Computed values

1. KTl3Zn2B4O10 in P-1: r2SCAN, from the elastic constants longitudinal sound velocity v$_l$ (polycrystalline average) 2.53 km/s, transverse elastic wave velocity v$_t$ of the polycrystalline material 1.17 km/s, Debye temperature (T$_D$) derived from the elastic tensor 147 K